DFT results

Formula; Space group; System; Method; Result; experiment
ZnAl2GeN4; I-42m, #121; temperature: 300, grain: 20; r²SCAN; κL along c at 300 K (r2SCAN-BTE) 74.76 W m-1 K-1; -
CsLaCd2Te2S2; R-3m; -; G0W0@r²SCAN (with r²SCAN's spin-orbit coupling added); "computed Eg^dir (G0W0+SOC) 2.58 eV; computed energy difference between the lowest direct and fundamental quasiparticle gaps (G₀W₀ including spin–orbit coupling) 0.00 eV"; -
intermetallic LiOsPt; P3m1, #156; -; r²SCAN; resistivity ρ at 300 K 8 μΩ cm; -
lithium oxide Li2O; Fm-3m, #225; -; r²SCAN; net magnetization 0.0 μB per atom; -
PbCl2-type CaF2; -; -; r²SCAN; "crystallographic density Dx 3.52 g/cc; energy relative to the most stable decomposition products 35 meV atom⁻¹; cohesive energy per atom 5.49 eV atom⁻¹"; CaF2 (Fm-3m): density 3.18 g/cm³ (natural), cohesive energy 1548 kJ/mol
HfGe2O6; P42/mnm; -; HSE; net magnetization 0.0 μB per atom; -
chalcopyrite CdSnP2(110); I-42d, #122; -; r²SCAN; IP 5.5 eV; -
rubidium magnesium iodide Rb2MgI4; Pnma, #62; ISPIN = 1; r²SCAN+rVV10; volume 45 Å3/atom; -